DFT results

0.5 ML O(3-fold hollow)/Mo(110)-(2×1), surface Mo atom (bonded to 2 O and 10 Mo, and to Cl of the adsorbate; 1.1 Å below the adsorbate-free surface's top heavy atom) beside intact adsorbed HfCp2Cl2, 0.89 nm⁻² coverage
functional: r2SCAN+rVV10
distance from Mo to its nearest bonded O neighbour: 2.03 Å
maximum Mo–O bond length: 2.12 Å
shortest Mo-Mo bond distance: 2.60 Å
longest Mo–Mo bond: 3.28 Å
d(Mo–Cl_ads): 2.72 Å